Task: estimate the LAK on r²SCAN geometries result for an H atom (neighbours In at 1.79 Å (which has 4 O), Zn at 2.22 Å (4 O), In at 2.27 Å (5 O); nearest O at 2.59 and 2.74 Å) at an O vacancy holding two H (charge +2; as one H on metal and a hydroxyl; the missing O was bonded to 2 In and 2 Zn; nearest metals In at 2.0 Å, In at 2.2 Å, Zn at 2.2 Å, Zn at 2.3 Å and Ga at 3.4 Å) in amorphous InGaZnO4 of low density (5.24 g/cm³) (remark: such values missed their lab check, which had only other elements; a learned potential made the glass).
Answer: ²H quadrupole coupling constant C_Q 0.052 MHz and ηQ 0.24

Task: estimate the DFT-r2SCAN result for an H atom (neighbours Zn at 1.60 Å (which has 3 O), Zn at 1.76 Å (3 O); nearest O at 2.60 and 2.72 Å) at interstitial H (charge -1; as H on metal; nearest metals Zn at 1.6 Å, Zn at 1.8 Å, Zn at 2.8 Å, Zn at 3.2 Å and Ga at 3.3 Å) in gallium zinc oxide (amorphous, 1 Ga per 2 Zn) (remark: such values missed their lab check, which had only other elements; a learned potential made the glass; usually not the lowest form at this charge; includes a lasting rearrangement of the glass).
Answer: ²H quadrupole coupling constant C_Q 0.058 MHz and ηQ 0.54